Computed values

Calculations on Mn₂AlB₂ MAB phase (#65) with MACE-MPA-0 (machine-learned potential) yield a formation energy of -0.51 eV/atom.